[ωB97X-D3(BJ)] the gas-phase abstraction RuH2(PF3)4 + H → RuH(PF3)4 + H2: activation entropy at 298 K and 1 bar relative to the separated reactants on the doublet surface = -83.6 J/(mol K), ZPE correction to the doublet barrier height measured from the isolated reactants = -0.1 kJ/mol
[ωB97X-D3(BJ)] the gas-phase protolysis WOCl3F + HCl → WOCl4 + HF: entropy of activation at 298 K and 1 bar (singlet pathway, from separated reactants) = -157.1 J/(mol K), vibrational zero-point component of Δ‡H on the singlet PES referenced to the separated reactants = 2.2 kJ/mol